formula; system; method; remark; Arrhenius activation energy of molecular desorption (250 °C) [eV]; log10 of the rate constant of molecular desorption in s⁻¹ (150 °C); log10 of the rate constant of molecular desorption in s⁻¹ (250 °C); log10 of the rate constant of molecular desorption in s⁻¹ (350 °C); log10 of the rate constant of molecular desorption in s⁻¹ (450 °C)
amorphous-like RuO₂ layer on Ru(0001) with 3.8 surface OH per nm² (modelling Ru's native oxide); acetic acid adsorbed, cell footprint 1.57 nm²; transition-state theory on optB88-vdW//r2SCAN+rVV10; "not checked against measurements; its electronic state is in doubt; one patch of a glass that a learned potential made"; 1.27; 2.5; 5.4; 7.4; 8.8